HSE06 run on an O vacancy near the interface of amorphous HfO2 on amorphous SiO2, 2.7 Å into the amorphous HfO2 from interface 1, at a site bonded to 3 Hf (remark: one site in one model; shallow levels aren't counted; includes a wider rearrangement of the stack; a lower structure may be missing) finished: thermodynamically stable charge state with EF at the valence band maximum of amorphous HfO2 = 2 e, equilibrium defect charge in the n-type limit, EF = EC of amorphous HfO2 = 0.00 e
HISS run on H interstitial near the amorphous HfO2/amorphous Al2O3 interface, 2.3 Å from interface 2 in a-HfO2, bonded to 1 O for q = +1 and to 2 Hf for q = -1 (remark: one site in one model; shallow levels aren't counted; its depth differs with its charge) finished: thermodynamically stable charge state with EF at the valence band maximum of amorphous HfO2 = 1 e, equilibrium defect charge in the n-type limit, EF = EC of amorphous HfO2 = -1 e